At the HSE06 hybrid DFT level, a Mn_Si center in 3C-SiC (3C polytype, charge 0, spin 3/2, about Cs symmetry, nucleus: Si with 4 C at 1.85 to 1.89 Å, 3.13 Å from the atom with the most spin) (remark: the isotropic part lacks core polarization) shows an isotropic ²⁹Si hyperfine coupling a of -13.0 MHz and an axial ²⁹Si hyperfine coupling b (A∥ = a + 2b) of -0.98 MHz.
According to HSE06 hybrid DFT, Pt_Si-Te_Si in Si (charge +1, spin 1/2, about Cs symmetry, nucleus: Si with 4 Si at 2.34 to 2.36 Å, 5.92 Å from the atom with the most spin) (remark: rough, as it's sensitive to the k-mesh; the isotropic part lacks core polarization) has an isotropic ²⁹Si hyperfine coupling a of -9.78 MHz and an axial ²⁹Si hyperfine coupling b (A∥ = a + 2b) of -2.22 MHz.